Calculated properties

* wurtzite AlN (P63mc), Mg on Al's site next to Si on Al's site, charge +1, C1 symmetry: HSE06 at r2SCAN's lattice mean Si–N distance (defect Si to 4 N neighbours) 1.769 Å